First-principles data

crystal & space group & theory & remark & E − E(P63/mmc) [meV per atom] \\
\hline
Ti$_2$CAs & R3m & RPA@r2SCAN & - & 58.48 \\
Au-Sn compound AuSn & Pm$\bar{3}$m & LDA (VWN) & doubtful: it includes the strain energy of another functional's geometry & 182.3 \\